Calculated properties

InGa3B2P6 (P3m1) / LDA / theoretical electronic gap between occupied and empty levels: 0.180 eV
AlN, neutral Al vacancy in a sheet, 32-atom cell / HSE03 / theoretical electronic gap between occupied and empty levels: 1.611 eV / M<sub>tot</sub> per cell: 3 Bohr magnetons / largest atomic spin magnetic moment: 0.605 Bohr magnetons
rhombohedral HgZnSSe (No. 160), Au<sub>Hg</sub> defect, with 25% gold and +3% equibiaxial strain parallel to (0001) in the ordered crystal's frame / PBEsol / theoretical electronic gap between occupied and empty levels: 0.000 eV
trigonal GeSiCSn (No. 156), neutral V<sub>Si</sub> defect (next to 1 C), supercell of 32 atoms / PBE0 (remark: doubtful: the moment doesn't fit the electron count, so bands are partly filled on this k-mesh) / theoretical electronic gap between occupied and empty levels: 0.000 eV / M<sub>tot</sub> per cell: 1.5 Bohr magnetons / largest atomic spin magnetic moment: 0.399 Bohr magnetons